First-principles data

| formula | case | method | remark | result |
|---|---|---|---|---|
| clean (110)-oriented RuAl surface | surface Ru atom (bonded to 6 Al and 4 Ru, and to N of the adsorbate; 0.2 Å above the adsorbate-free surface's top heavy atom) beside intact adsorbed N2, adsorbate coverage of 1.00 per nm² | PBEsol ΔSCF on r2SCAN+rVV10 geometries | its lab check passed, but had no case like this; its calibration, in a metal, may not carry over | core-level Ru 3d5/2 binding energy (from the Fermi level, calibrated to one measured line) 279.09 eV |
| Ru(0001), with a full layer of H in fcc hollows | surface Ru atom (bonded to 3 H and 9 Ru, and to Si of the adsorbate; 0.3 Å above the adsorbate-free surface's top heavy atom) beside reacted SiI4 (split into I3Si (on Ru) and I (on Ru)), coverage 0.99 per nm² | RPBE ΔSCF on r2SCAN+rVV10 geometries | its lab check passed, but had no case like this; other products may be lower | core-level Ru 3d5/2 binding energy (from the Fermi level, calibrated to one measured line) 279.89 eV; core-level Ru 3d5/2 binding-energy shift (relative to the substrate's own line) -0.10 eV |